At the HSE06 level, Ag₄TeSeS₆ in P1 shows a mean distance from Se to its 3 nearest neighbours of 2.196 Å.